DFT results

compound & space group & theory & direction-averaged linear expansion coefficient α$_L$(300 K) computed with the r2SCAN functional [10⁻⁶/K] & average linear thermal expansion coefficient from 300 to 1000 K calculated with r2SCAN [10⁻⁶/K] & mode-averaged Grüneisen parameter at 300 K calculated with the r²SCAN functional & thermal pressure coefficient αK_T at 300 K calculated with r²SCAN [MPa/K] & lab value \\
\hline
ScTi4S8 & R-3m & r²SCAN, quasi-harmonic to first order & 13.0 & 14.3 & 1.292 & 2.54 & - \\
monticellite (calcium magnesium orthosilicate) & - & r²SCAN, quasi-harmonic to first order & 9.2 & 10.9 & 1.24 & 2.92 & linear thermal expansion coefficient = 12.8 10⁻⁶/K (monticellite, 273 to 1473 K) \\